DFT results

The reaction Ru(tmm)(CO)3 → Ru(tmm)(CO)2* + CO (Ru(tmm)(CO)3 = tricarbonyl(trimethylenemethane)ruthenium) at a full inhibitor layer of (dimethylamino)trimethylsilane (bound by SiMe3(NMe2) + H* → SiC3H9* + C2H7N; 2.8 per nm²), less one molecule per cell, on amorphous SiO2 surface with an OH density of 4.1 nm⁻² (1.45 nm² cell) was studied in rev-vdW-DF2//r2SCAN+rVV10 (remark: not checked against measurements; one patch of a glass that a learned potential made; the slab has a lower form), where its apparent activation energy relative to the separated reactants equals 1.37 eV, its ΔE‡ (from the adsorbed state) equals 1.89 eV, its ΔE_TS = E_TS(with inhibitor) − E_TS(without inhibitor), best site on each surface equals 0.28 eV, its E(adsorbed products) − E(separated reactants) equals 0.97 eV and its E(separated products) − E(separated reactants) equals 1.19 eV.
Within r2SCAN+rVV10, the reaction [C2H3O2]* + MoCl5 → Cl* + [C2H3O2]MoCl4* at a full inhibitor layer of acetic acid (bound by AcOH → C2H3O2* + ½ H2; 7.4 per nm²), less one molecule per cell, on clean (110) facet of W (1.48 nm² cell) (remark: not checked against measurements; from a constrained structure, not a true saddle; the true top may be higher) is found to have an apparent activation energy relative to the separated reactants of 0.83 eV.
The reaction O-H* + SiH2Cl2 → O-SiH2Cl* + HCl on amorphous Al2O3 surface with an OH density of 7.2 nm⁻² (1.11 nm² cell) was studied in r2SCAN+rVV10 (remark: this method missed its lab check on barriers; one patch of a glass that a learned potential made; other bonds change too; the saddle covers only part of the step; the slab has a lower form), where its apparent activation energy relative to the separated reactants equals -0.92 eV.
The reaction N-H* + Ru(EtCp)2 → N-Ru(EtCp)* + EtCpH (Ru(EtCp)2 = bis(ethylcyclopentadienyl)ruthenium) at a full inhibitor layer of butanoic acid (bound by nPrCOOH + NH2* → C4H7O2* + NH3; 4.3 per nm²), less one molecule per cell, on amorphous Si3N4 with 4.3 NH2 and 4.3 NH per nm² (1.16 nm² cell) was studied in r2SCAN+rVV10 (remark: not checked against measurements; an unconfirmed saddle; its edge-sharing tetrahedra may be unusually reactive; one patch of a glass that a learned potential made; the slab has a lower form), where its apparent activation energy relative to the separated reactants equals 3.26 eV, its ΔE‡ (from the adsorbed state) equals 4.05 eV and its ΔE_TS = E_TS(with inhibitor) − E_TS(without inhibitor), best site on each surface equals 1.65 eV.